Computed values

With GGA-PBEsol, we obtain for yttrium-doped Hf$_{0.5}$Zr$_{0.5}$O$_2$, antipolar orthorhombic phase (Pbca), 6.25% of cation sites doped, 1.56% of oxygen sites vacant as compensation (lattice-matched to the polar phase's (001) plane under 0% biaxial strain, own minimum-energy orientation, cation disorder from a single Hf$_{15}$Zr$_{15}$Y$_2$O$_{63}$ SQS) (remark: not checked against measurements) a min(a$_{pc}$, b$_{pc}$, c$_{pc}$) of 5.050 Å, an intermediate pseudocubic lattice parameter of 5.074 Å and a longest pseudocubic axis of 5.253 Å.
Calculations on a Cl atom (bonded to Ti) of intact adsorbed TiCl4 on bare, unpassivated (0001) surface of the α polymorph of Al$_2$O$_3$ (adsorbate coverage of 0.73 per nm²) with r2SCAN+rVV10 (remark: partly dissociated, with a bond stretched by over 18%) yield a bonded Cl–Ti distance of 2.28 Å and a vertical distance above the highest heavy atom of the adsorbate-free surface of 2.5 Å.
With CCSD(T)//ωB97X-D3(BJ), we obtain for the gas-phase dissociative ionization e⁻ + MoCl3(OMe) → MoCl2(OMe) + Cl⁺ + 2 e⁻ (remark: not checked against measurements) a thermochemical reaction threshold ΔE(0 K) of 16.24 eV.
Calculations on interstitial O next to interstitial O in beta-Ga2O3 (space group C2/m) (charge -1, spin 1/2, about Ci symmetry) with r2SCAN on HSE06 geometries (remark: this charge is never the stable one) yield a total spin population on the Ga atoms of 0.00 electrons and a total spin population on the O atoms of 1.00 electrons.
With a collision-limit estimate on PBE0-D3(BJ), we obtain for the gas-phase reaction ZnMe(nPr) → ZnMe + nPr (remark: not checked against measurements) a log₁₀ of the upper-bound high-pressure-limit rate coefficient in s⁻¹ at 200 °C of -11.4, a log₁₀ of the upper-bound high-pressure-limit rate coefficient in s⁻¹ at 300 °C of -6.2 and a log₁₀ of the upper-bound high-pressure-limit rate coefficient in s⁻¹ at 400 °C of -2.5.
Calculations on the reaction iPr-amd* → CH3CH(CH3)NCCH3* + CH3CH(CH3)N* on Si-terminated CoSi2(111) (iPr-amd: N,N'-diisopropylacetamidinate) with RPBE//rev-vdW-DF2 yield an E$_{TS}$ − E$_{IS}$, with the adsorbed reactant as initial state of 0.96 eV.
Calculations on Cl-doped amorphous In-Ga-O (one Cl_O, In:Ga = 2:1) (charge +1, as a chloride ion, with Cl bonded to In at 2.50 Å, In at 2.55 Å, In at 2.58 Å) with r²SCAN (remark: a learned potential made the glass) yield a highest harmonic vibrational frequency of the defect atoms (host fixed) of 314 1/cm and a Bader charge of that Cl of -0.65 e.
Calculations on the aqueous conversion of [Ta(C2H4O2)(OH)3(H2O)] (distorted octahedral, singlet, ligand bound by 2 alcohol O) to [Ta(C2H5O2)(OH)4] (octahedral, singlet, ligand bound by 1 alcohol O and 1 alcohol OH, protonated at coordinated alcohol O) (balanced by liquid water; ligand, in any protonation state: ethylene glycol) with PBE0-D3(BJ)/SMD//B3LYP-D4 with no outer waters (remark: not checked against measurements) yield a ΔG⦵ at 25 °C of 9.4 kJ/mol.